DFT results

Q: What does r²SCAN+D4+SOC give for Fr2NaAlF6 in Fm-3m, no. 225?
A: The volume is 16.6 Å³ per atom.

Task: estimate the r²SCAN result for Ga3AlPAs3 in Pmm2.
Answer: volume 22.2 Å³ per atom